First-principles data

1. WYO4 (010) [Cmmm, #65], 13.8 Å film: DFT (PBEsol) electronic density of states near the Fermi level (within about 0.2 eV) 0.519 states/eV per atom
2. CuNiSr2 (11-20) [R3m, #160], 8.3 Å film: WC electronic density of states near the Fermi level (within about 0.2 eV) 0.682 states/eV per atom
3. KMnTe2 [I-4m2], (100) surface, 4.3 Å film: vdW-DF-C09 electronic density of states near the Fermi level (within about 0.2 eV) 0.294 states/eV per atom, spin polarisation in the vicinity of the Fermi level 95.97 %, largest on-site spin moment 4.062 μB
4. NiPt5Co4 (110) [P4/mmm, #123], 3.8 Å film: HSE06 hybrid DFT (remark: doubtful: the cells may be in different spin or electronic states, so their differences needn't come from the stated change) electronic density of states near the Fermi level (within about 0.2 eV) 0.269 states/eV per atom, spin polarisation in the vicinity of the Fermi level -27.39 %, largest on-site spin moment 2.596 μB